r²SCAN+SOC run on Ba2MgF6(10-10) in No. 164, 5.0 Å thick finished: valence band maximum below the vacuum level = 5.79 eV